{"formula": "monoclinic SrAu2(SO4)4", "sg": "No. 12", "xc": "DFT (r2SCAN)", "C11 [GPa]": 36.5, "C12 [GPa]": 10.1, "C13 [GPa]": 6.8, "C22 [GPa]": 110, "C23 [GPa]": 26.3, "C33 [GPa]": 49.1}